Simulation summary

[LDA] trigonal ordered TaTe₁.₅Se₀.₅ (space group P-3m1) (remark: doubtful: it includes the strain energy of another functional's geometry): ΔE_mix vs. P-3m1 TaSe₂ and P-3m1 TaTe₂ = 7.351 meV per atom